Computed values

LAK on r²SCAN geometries predicts that an O atom (bonded to 1 Ga and 3 Zn; 2.90 Å from the defect) at an O vacancy (charge +2; the missing O was bonded to 1 In, 1 Ga and 2 Zn; nearest metals Zn at 1.7 Å, In at 2.3 Å, Ga at 2.5 Å, Zn at 3.1 Å and Zn at 3.3 Å) in amorphous In-Ga-Zn oxide (In:Ga:Zn = 1:1:2) (remark: such values missed their lab check; a learned potential made the glass; includes a lasting rearrangement of the glass) has a quadrupole coupling C_Q of ¹⁷O of 2.54 MHz. HSE06 on r²SCAN geometries predicts that an O atom (bonded to 2 In and 1 Ga at 1.83 to 2.16 Å) in amorphous In-Ga-Zn oxide (In:Ga:Zn = 4:1:1) (defect-free, quenched sample 3) (remark: such values missed their lab check; a learned potential made the glass) has a quadrupole coupling C_Q of ¹⁷O of 4.56 MHz. HSE06 on r²SCAN geometries predicts that an O atom (bonded to 1 In and 3 Ga; 2.74 Å from the defect) at an O vacancy holding two H (charge +2; as one H on metal and a hydroxyl; the missing O was bonded to 3 In and 1 Zn; nearest metals In at 2.1 Å, In at 2.1 Å, In at 2.6 Å, Zn at 2.7 Å and Ga at 3.2 Å) in amorphous InGaZnO4 (cooled at 3 K/ps) (remark: such values missed their lab check; a learned potential made the glass) has a quadrupole coupling C_Q of ¹⁷O of 1.97 MHz. LAK on r²SCAN geometries predicts that an O atom (bonded to 3 In; 3.83 Å from the defect) (the lower in coupling of 2 such) at an O vacancy (charge +2; the missing O was bonded to 3 In; nearest metals In at 2.4 Å, In at 2.6 Å, In at 2.8 Å, In at 3.8 Å and In at 3.9 Å) in non-crystalline In2O3 (remark: such values missed their lab check; a learned potential made the glass) has a quadrupole coupling C_Q of ¹⁷O of 2.85 MHz. LAK on r²SCAN geometries predicts that an O atom (bonded to 2 In and 2 Zn; 2.73 Å from the defect) at an O vacancy holding one H (charge +1; as H on metal; the missing O was bonded to 2 In and 2 Zn; nearest metals Zn at 1.7 Å, In at 2.5 Å, In at 2.7 Å, Zn at 2.8 Å and Ga at 3.1 Å) in amorphous phase of In-Ga-Zn-O with 5:1:3 cation stoichiometry (remark: such values missed their lab check; a learned potential made the glass; includes a lasting rearrangement of the glass) has a quadrupole coupling C_Q of ¹⁷O of -1.45 MHz. LAK on r²SCAN geometries gives an O atom (bonded to 3 Ga at 1.86 to 1.90 Å) in amorphous Ga2O3 (defect-free, quenched sample 4) (remark: such values missed their lab check; a learned potential made the glass) a quadrupole coupling C_Q of ¹⁷O of 5.74 MHz. HSE06 on r²SCAN geometries predicts that an O atom (bonded to 3 In and 1 Zn; 3.08 Å from the defect) at interstitial H (charge +1; as a hydroxyl; nearest metals Ga at 2.4 Å, In at 2.6 Å, Zn at 2.6 Å, Ga at 2.8 Å and In at 3.1 Å) in amorphous phase of In-Ga-Zn-O with 3:2:1 cation stoichiometry (remark: such values missed their lab check; a learned potential made the glass) has a quadrupole coupling C_Q of ¹⁷O of 3.95 MHz. HSE06 on r²SCAN geometries gives an O atom (bonded to 3 In and 1 Zn; 3.11 Å from the defect) at interstitial H (charge +1; as a hydroxyl; nearest metals In at 2.6 Å, Zn at 2.7 Å, In at 2.7 Å, In at 2.7 Å and In at 2.8 Å) in amorphous In-Ga-Zn oxide (In:Ga:Zn = 2:1:2) (remark: such values missed their lab check; a learned potential made the glass) a quadrupole coupling C_Q of ¹⁷O of -0.93 MHz. HSE06 on r²SCAN geometries gives an O atom (bonded to 3 In at 2.07 to 2.12 Å) in amorphous phase of In-Ga-Zn-O with 1:2:1 cation stoichiometry (defect-free, quenched sample 1) (remark: such values missed their lab check; a learned potential made the glass) a quadrupole coupling C_Q of ¹⁷O of 5.32 MHz. LAK on r²SCAN geometries predicts that an O atom (bonded to 2 In and 1 Ga; 3.27 Å from the defect) at an O vacancy (charge +2; the missing O was bonded to 2 In and 1 Ga; nearest metals In at 2.3 Å, In at 2.3 Å, Ga at 2.4 Å, Zn at 2.6 Å and Zn at 3.4 Å) in amorphous phase of In-Ga-Zn-O with 4:2:3 cation stoichiometry (remark: such values missed their lab check; a learned potential made the glass) has a quadrupole coupling C_Q of ¹⁷O of 5.10 MHz. r²SCAN predicts that an O atom (bonded to 2 Ga and 2 Zn; 2.92 Å from the defect) at an O vacancy holding one H (charge -1; as H on metal; the missing O was bonded to 2 Ga and 1 Zn; nearest metals Ga at 1.7 Å, Ga at 1.9 Å, Zn at 2.4 Å, Ga at 2.6 Å and Ga at 3.7 Å) in amorphous phase of In-Ga-Zn-O with 2:1:1 cation stoichiometry (remark: such values missed their lab check; a learned potential made the glass; the structure isn't a minimum in HSE06; metals trap two of the electrons, and in HSE06 such forms are almost never as stable as charge +1) has a quadrupole coupling C_Q of ¹⁷O of -3.47 MHz and a field-gradient asymmetry η of 0.63. r²SCAN with semicore states gives an O atom (bonded to 3 In at 2.06 to 2.21 Å) in amorphous phase of In-Ga-Zn-O with 3:1:1 cation stoichiometry (defect-free, quenched sample 4) (remark: such values missed their lab check; a learned potential made the glass; the sign means little, as η is near 1) a quadrupole coupling C_Q of ¹⁷O of 3.74 MHz.